DFT results

Within r2SCAN, Pd₂AuGaO₅ in #12 (remark: the magnetic order is undecided) is found to have a largest atomic moment of 0.24 μB, a magnetisation of 0.00 T, a size of the spin polarisation at Fermi level of 0.00 % and a lead of parallel spins over the best other order of -3.4 meV per magnetic atom. Within r2SCAN, Ni₂Au in #147 (remark: the magnetic order is undecided) is found to have a largest atomic moment of 0.89 μB, a magnetisation of 0.44 T, a size of the spin polarisation at Fermi level of 54 % and a lead of parallel spins over the best other order of 0.0 meV per magnetic atom. Fe₂Ga₂Te₅ in #3 was studied in r2SCAN+rVV10, where its largest atomic moment equals 3.19 μB, its magnetisation equals 0.00 T and its lead of parallel spins over the best other order equals -173 meV per magnetic atom. Within r2SCAN, Ti₂Nb₇S₁₄ in #63 (remark: the magnetic order is undecided) is found to have a largest atomic moment of 0.65 μB, a magnetisation of 0.04 T, a size of the spin polarisation at Fermi level of 54 % and a lead of parallel spins over the best other order of -1 meV per magnetic atom. HfFe3 in R-3m was studied in r2SCAN, where its largest atomic moment equals 2.59 μB, its magnetisation equals 1.26 T, its size of the spin polarisation at Fermi level equals 17 % and its lead of parallel spins over the best other order equals 84 meV per magnetic atom. CsVSe₂ in #98 was studied in r2SCAN+rVV10 (remark: the magnetic order is undecided), where its largest atomic moment equals 1.83 μB, its magnetisation equals 0.16 T and its lead of parallel spins over the best other order equals 3 meV per magnetic atom. LiMnN in #31 was studied in LDA (remark: the magnetic order is undecided), where its largest atomic moment equals 0.77 μB, its magnetisation equals 0.00 T, its size of the spin polarisation at Fermi level equals 0.00 % and its lead of parallel spins over the best other order equals -1 meV per magnetic atom. Within r2SCAN+rVV10, Fe₂SeS₂ in #15 is found to have a largest atomic moment of 3.54 μB, a magnetisation of 0.29 T and a size of the spin polarisation at Fermi level of 38 %. Within r2SCAN, ZrFeSi in #62 is found to have a largest atomic moment of 2.35 μB, a magnetisation of 0.51 T, a size of the spin polarisation at Fermi level of 44 % and a lead of parallel spins over the best other order of 26 meV per magnetic atom. HgGeMoBr₆ in #129 was studied in r2SCAN+rVV10, where its largest atomic moment equals 1.82 μB, its magnetisation equals 0.00 T, its size of the spin polarisation at Fermi level equals 0.00 % and its lead of parallel spins over the best other order equals -6 meV per magnetic atom. HfTiSe₃ in #148 was studied in r2SCAN+rVV10, where its largest atomic moment equals 0.96 μB, its magnetisation equals 0.00 T, its size of the spin polarisation at Fermi level equals 0.00 % and its lead of parallel spins over the best other order equals -18 meV per magnetic atom. Within r2SCAN, BaAg₂MnO₆ in #12 is found to have a largest atomic moment of 2.45 μB, a magnetisation of 0.00 T and a lead of parallel spins over the best other order of -4 meV per magnetic atom. Within r2SCAN, Ba2V5As5 in I4/m is found to have a largest atomic moment of 1.36 μB, a magnetisation of 0.00 T and a size of the spin polarisation at Fermi level of 0.00 %. Within r2SCAN, BaFe₂GeSe₆ in #2 is found to have a largest atomic moment of 3.42 μB, a magnetisation of 0.00 T, a size of the spin polarisation at Fermi level of 0.00 % and a lead of parallel spins over the best other order of -438 meV per magnetic atom. Within r2SCAN, FeNiSi in #194 is found to have a largest atomic moment of 2.54 μB, a magnetisation of 0.00 T, a size of the spin polarisation at Fermi level of 0.00 % and a lead of parallel spins over the best other order of -40.8 meV per magnetic atom. TaWMn₃Si in #186 was studied in r2SCAN, where its largest atomic moment equals 1.94 μB, its magnetisation equals 0.00 T, its size of the spin polarisation at Fermi level equals 0.00 % and its lead of parallel spins over the best other order equals -28 meV per magnetic atom. Sr₂Zn₄Mn₂As₂Te₅ in #119 was studied in r2SCAN+rVV10, where its largest atomic moment equals 3.93 μB, its magnetisation equals 0.00 T and its lead of parallel spins over the best other order equals -449 meV per magnetic atom. Within r2SCAN+U, MnFeO3 in P-1 is found to have a largest atomic moment of 3.88 μB, a magnetisation of 0.23 T and a lead of parallel spins over the best other order of -147 meV per magnetic atom. Zn₃Fe₂SiS₈ in #39 was studied in r2SCAN, where its largest atomic moment equals 3.43 μB, its magnetisation equals 0.00 T and its lead of parallel spins over the best other order equals -459 meV per magnetic atom. Within r2SCAN, FeRuO₄ in #109 is found to have a largest atomic moment of 3.62 μB and a magnetisation of 0.00 T. NiCoIr2O6 in P-1 was studied in r2SCAN+U, where its largest atomic moment equals 2.52 μB and its magnetisation equals 0.00 T. Within r2SCAN+U, InVO3 in P2/c is found to have a largest atomic moment of 1.53 μB, a magnetisation of 0.00 T and a lead of parallel spins over the best other order of -31 meV per magnetic atom. Within r2SCAN, Pt2IrO6 in Pbcn is found to have a largest atomic moment of 0.31 μB, a magnetisation of 0.00 T and a lead of parallel spins over the best other order of -9 meV per magnetic atom. Within PBEsol, Fe3PdSb4 in P63/mmc (remark: the magnetic order is undecided) is found to have a largest atomic moment of 1.48 μB, a magnetisation of 0.00 T, a size of the spin polarisation at Fermi level of 0.00 % and a lead of parallel spins over the best other order of -29 meV per magnetic atom. Mo₂Mn₃Si in #194 was studied in PBEsol (remark: the magnetic order is undecided), where its largest atomic moment equals 1.13 μB, its magnetisation equals 0.58 T, its size of the spin polarisation at Fermi level equals 40 % and its lead of parallel spins over the best other order equals 2 meV per magnetic atom. NaRuO₂F₂ in #113 was studied in r2SCAN, where its largest atomic moment equals 1.18 μB, its magnetisation equals 0.00 T and its lead of parallel spins over the best other order equals -224 meV per magnetic atom. NaNdMnWO6 in P21 was studied in r2SCAN (remark: 4f moments left out), where its largest atomic moment equals 4.06 μB, its magnetisation equals 0.00 T and its lead of parallel spins over the best other order equals -14 meV per magnetic atom. Within r2SCAN, CuZr2O5 in P21/c is found to have a largest atomic moment of 0.63 μB, a magnetisation of 0.00 T and a lead of parallel spins over the best other order of -23 meV per magnetic atom. Within r2SCAN, Sr₃VSb₃ in #12 (remark: the magnetic order is undecided) is found to have a largest atomic moment of 2.24 μB, a magnetisation of 0.00 T, a size of the spin polarisation at Fermi level of 0.00 % and a lead of parallel spins over the best other order of -2 meV per magnetic atom. Within r2SCAN+rVV10, Mn₅AgAs₂ in #140 is found to have a largest atomic moment of 3.91 μB, a magnetisation of 0.00 T, a size of the spin polarisation at Fermi level of 0.00 % and a lead of parallel spins over the best other order of -84 meV per magnetic atom. Cu₂Ru₂O₅ in #12 was studied in r2SCAN, where its largest atomic moment equals 0.67 μB, its magnetisation equals 0.00 T and its lead of parallel spins over the best other order equals -158 meV per magnetic atom. Within r2SCAN, Sr₆Nb₄O₁₅ in #2 (remark: the magnetic order is undecided) is found to have a largest atomic moment of 0.28 μB, a magnetisation of 0.07 T, a size of the spin polarisation at Fermi level of 46 % and a lead of parallel spins over the best other order of 2.2 meV per magnetic atom.